Simulation summary

Within G0W0 from r2SCAN, RbF·H2O (Pnma) is found to have a calculated E_g^dir (G0W0, no excitonic effects) of 9.96 eV.